Simulation summary

Compound & System & Theory & Remark & Log10 of the rate of crossing the barrier in s⁻¹ (from the gas at 1 Torr, per free site, 400 °C) & Log10 of the rate of crossing the barrier in s⁻¹ (from the gas at 1 Torr, per free site, 600 °C) & Log10 of the rate of crossing the barrier in s⁻¹ (from the gas at 1 Torr, per free site, 800 °C) & Log10 of the rate of crossing the barrier in s⁻¹ (from the gas at 1 Torr, per free site, 1000 °C) & Log10 of the rate constant of crossing the barrier in s⁻¹ (from the adsorbed state, 400 °C) & Log10 of the rate constant of crossing the barrier in s⁻¹ (from the adsorbed state, 600 °C) \\
\hline
otherwise H-covered Si(001)-2×1 & reaction SiH3CH3(g) → SiH3* + CH3* (dissociative adsorption) at neighbouring atoms of two dimers in one row (bare Si and bare Si), 2.36 nm² cell & transition-state theory on rev-vdW-DF2//r2SCAN+rVV10 & r2SCAN+rVV10 missed its lab check on barriers & -3.0 & -1.9 & -1.2 & -0.6 & 4.1 & 5.9 \\